Co₃Pt₅ in P4/mmm, tetragonal; PBEsol (remark: doubtful); magnetocrystalline anisotropy per atom (positive favours an easy axis over an easy plane): -0.109 meV/atom; uniaxial magnetocrystalline anisotropy constant Ku (positive for easy axis): -1.300 MJ/m³
Cu₄Si in I4/m, tetragonal, -0.5% uniaxial strain parallel to [110]; rVV10; calculated energy band gap: 0.0 eV
Co₂Ag₂Ru₃ in Cm, monoclinic; PBEsol; formation energy from the elements: 0.4 eV atom⁻¹
Hf4Zr2GaBi2 in Amm2; r2SCAN; cell parameter a: 3.977 Å; unit-cell parameter b: 13.18 Å; cell length c: 7.630 Å; calculated density: 11.50 g/cm3; mean NN distance: 2.850 Å
BaSiCl6 in Fm-3m; RS-DDH; calculated energy band gap: 6.4 eV
KTi₂F₇ in Cmmm, orthorhombic; HSE12s; net magnetization: 0.2 μB per atom
ZnInGaSe2Te2 in C2; r2SCAN (remark: without LO-TO splitting); top zone-centre optical mode: 239 cm-1
PbMgSSe in R3m, rhombohedral, ordered R3m structure with 25% unlike-atom pairs; PBEsol; average volume per atom: 23 A^3/atom
Nb2RuIrO8 in Imm2, +1.5% biaxial strain in the (001) plane; LDA; average volume per atom: 11 A^3/atom
CdMnTe₂ in Cm, monoclinic, under biaxial strain of -1% in the (001) plane; PBEsol; net magnetization: 0.0 μB per atom
Hf6NO in P-3; AM05 (remark: doubtful: it includes the strain energy of another functional's geometry); energy relative to the ordered R-3 structure: 4.392 meV/atom
Cr₄Cu₂CN in Pmm2, orthorhombic, +1.5% strain along [001], no Poisson relaxation; PBEsol (remark: doubtful); mean NN distance: 2.044 Å; shortest C–neighbor distance in the first coordination shell: 1.877 Å; first-shell C bond distance (max.): 1.977 Å
monoclinic arsenic telluride, under biaxial strain of -0.8% in the (100) plane; rev-vdW-DF2; calculated lowest direct bandgap: 0.446 eV; vs measured: unstrained As2Te3 (monoclinic, C2/m): band gap 1.0 eV (0 K)
In2C3P6 in Cmmm; r2SCAN; DOS near EF (about ±0.4 eV): 0.318 states/eV per atom; Voigt–Reuss–Hill shear modulus: 7.73 GPa; E_Hill: 21.22 GPa; Hill-averaged Poisson ratio: 0.372; polycrystalline longitudinal sound velocity: 3.374 km/s; transverse elastic wave velocity in the polycrystal: 1.523 km/s
Ni₃CoSn₃ in Cm, monoclinic; MACE-MPA-0 (machine-learned potential); bulk modulus K: 107 GPa
ZnSe (zinc selenide) in P6₃mc, hexagonal, -0.8% uniaxial strain parallel to [11-20]; HSE06; calculated energy band gap: 2.5 eV; vs measured: unstrained ZnSe (F-43m): band gap 2.71 eV (direct)